Calculated properties

compound; symmetry; case; theory; result
C4H6N8S2; No. 14; vacancy on the carbon sublattice, 4e site (0.4, 0.07, 0.14); r2SCAN+rVV10 with HSE06 band edges; "number of unpaired electrons in the 0 charge state 0.00; number of unpaired electrons in the -1 charge state 1; number of unpaired electrons in the -2 charge state 0.00"
scandium telluride (Sc7Te); No. 63; (001) surface, ScTe-terminated, with Sc beneath and, on the other side, Sc-terminated, with Sc and Sc beneath; DFT-r2SCAN; "surface energy averaged over both terminations 1.04 J/m²; tensile surface stress averaged over both faces and all in-plane directions 0.7 N/m"